DFT results

Crystal  Symmetry  Method  Volume [Å3/atom]
La5As4S  I4/mmm  r2SCAN+rVV10  29
monoclinic KBeCl$_{3}$  C2/m, #12  r2SCAN+rVV10  23
monoclinic Ho$_{2}$Fe$_{2}$Si$_{2}$C  C2/m, #12  r2SCAN  15
AgVBr6  R-3  r2SCAN+rVV10  26
tetragonal LaCu$_{2}$GaP  I4mm, #107  r2SCAN  17
La2ZnTe  Cmcm  r2SCAN+rVV10  31
tetragonal Sr$_{4}$YTe$_{5}$  I4/m, #87  r2SCAN+rVV10  35
tetragonal In$_{2}$GaAlS$_{4}$  I$\bar{4}$, #82  r2SCAN+rVV10  24